Calculated properties

Compound, Symmetry, Method, V/N [Å³/atom]
tetragonal Ba3MgAg2, "P4/mmm, No. 123", AM05, 33.7
rhombohedral HgAl4As4Se, "R3m, No. 160", PET-OMat-S (machine-learned potential), 24.7